Calculated properties

Zr₃SSe₄Te (P3m1, trigonal) by rVV10 → density of states within about 0.4 eV of the Fermi energy 0.198 states/eV per atom
GaZnTi₆ (Pm-3, cubic), germanium dopant on a gallium site, on 1 of 4 sublattice sites by r2SCAN+SOC → density of states within about 0.4 eV of the Fermi energy 1.105 states/eV per atom
Rh₆In₃B₂Sn₂ (P-62m, hexagonal) by optB88-vdW → density of states within about 0.4 eV of the Fermi energy 0.363 states/eV per atom
Rh₅RuMoTa (Amm2, orthorhombic) by HSE06 hybrid DFT → density of states within about 0.4 eV of the Fermi energy 0.456 states/eV per atom
Zr3RuRh2 (P-3m1), Hf substituting for Zr (next to 5 Rh and 3 Ru), 1 in 18 by r2SCAN+D3(BJ)+SOC → density of states within about 0.4 eV of the Fermi energy 0.837 states/eV per atom
SnSTe (I4₁md, tetragonal), iodine dopant on a tellurium site, on 1 of 8 sublattice sites by AM05 → density of states within about 0.4 eV of the Fermi energy 0.332 states/eV per atom
CdI2-type hafnium ditelluride by HSE06+D3(BJ) → density of states within about 0.4 eV of the Fermi energy 0.128 states/eV per atom
BiPd₂ (Cmc2₁, orthorhombic) by r2SCAN meta-GGA → density of states within about 0.4 eV of the Fermi energy 0.349 states/eV per atom
AgAu₂ (I4/mmm, tetragonal) by AM05 → density of states within about 0.4 eV of the Fermi energy 0.276 states/eV per atom
Sc₂SiS (Cmcm, orthorhombic) by r2SCAN+rVV10 → density of states within about 0.4 eV of the Fermi energy 0.478 states/eV per atom
L11-ordered CuAu, cadmium dopant on a gold site, on 1 of 16 sublattice sites by DFT (PBEsol) → density of states within about 0.4 eV of the Fermi energy 0.313 states/eV per atom
B2 RuTi (Pm-3m, cubic) by DFT-LDA → density of states within about 0.4 eV of the Fermi energy 0.312 states/eV per atom